Calculations on the band of the Hf-O stretch of OH bonded to Hf and Zn (one mode per cell) at the reacting site after the step Hf-O-H* + ZnEt2 → Hf-O-ZnEt* + C2H6 (earlier: HfCl4 binds at O-H and loses Cl as HCl, then H2O replaces the grafted group's Cl with OH, releasing HCl (three times)) on Q³ α-cristobalite SiO₂(101) surface (4.9 SiOH nm⁻²) (1.6 nm² cell) with r²SCAN+rVV10 (remark: such values missed their lab check in r2SCAN+rVV10; the product may have lower forms) yield a harmonic vibrational wavenumber ν̃ of 578 cm⁻¹ and a harmonic frequency with H replaced by D of 561 cm⁻¹.